{"formula": "zirconium iron boride (ZrFeB4)", "sg": "No. 65", "xc": "r2SCAN with spin–orbit coupling", "orbital moments (spins along c, Fe) [μB]": 0.039, "orbital moments (spins along [1 −4 0], Fe) [μB]": 0.027}